Simulation summary

Within r²SCAN on HSE06 geometries, a defect pair of a lutetium dopant on a hafnium site and a titanium dopant on a hafnium site in monoclinic hafnium dioxide (charge 0, spin 1/2, about C1 symmetry, nucleus: Ti with 7 O at 1.82 to 2.24 Å, part of the defect, 2.08 Å from the atom with the most spin) (remark: transition-metal guests' couplings missed their lab check; much of the isotropic part may be the PAW potential's error; the orbital term is left out, and may be large; in a test radical the isotropic part was over 25% off the all-electron value) is found to have a ⁴⁷Ti Fermi contact term a_iso of 5.20 MHz.
Within DD-PBE0 on HSE06 geometries, a technetium dopant on a titanium site in rutile titania in P4_2/mnm (charge 0, spin 3/2, about D2h symmetry, nucleus: Ti with 6 O at 1.93 to 2.00 Å, 2.98 Å from the atom with the most spin, mean of 2 alike) (remark: hardly checked against measurements for such a metal) is found to have a ⁴⁷Ti Fermi contact term a_iso of -2.57 MHz and a ⁴⁷Ti anisotropic hyperfine coupling b (A∥ = a + 2b) of -0.17 MHz.